At the DFT (PBEsol) level, GaNi4SbZr2 (P-3m1) (ε_[1-100] = -1%, uniaxial) shows an average DOS within approximately ±0.2 eV of the Fermi level of 0.545 states/eV per atom, a strain-induced change in total energy of 0.931 meV/atom and a uniaxial stress (tension positive) of -2.009 GPa. At the HLE17 level, Al7As4Sb3 (R3) shows a calculated minimum direct energy gap of 1.893 eV. According to PET-OMat-S (machine-learned potential), Ni4TaV (Pmmn) has a compression modulus of 203 GPa. According to DFT (r2SCAN), Ti2Ir2Co2ZnAl (P-4m2) has a calculated bandgap of 0.00 eV. At the PET-OMat-S (machine-learned potential) level, Nb4AlGeC2 (P-6m2) shows a Hill shear modulus of 107.1 GPa, an E_Hill of 268.1 GPa, an elastic stiffness coefficient c11 of 300.0 GPa, an elastic stiffness coefficient c12 of 94.52 GPa, an elastic stiffness coefficient c13 of 134.6 GPa and an elastic stiffness coefficient c33 of 295.1 GPa. According to r²SCAN+rVV10, GaBi5 (C2/c) (at 6 GPa) has a cell volume per atom of 27.8 Å^3/atom. According to WC, Ti4InN3 (P63/mmc) (remark: doubtful: it includes the strain energy of another functional's geometry) has an E_form of -1.56 eV per atom. According to GW (G0W0 from PBE), zinc blende aluminum arsenide ((001) in-plane biaxial strain of -2%) has a calculated minimum direct energy gap of 2.797 eV. In experiments on unstrained AlAs (zincblende, F-43m), the smallest direct gap is 3.0 eV.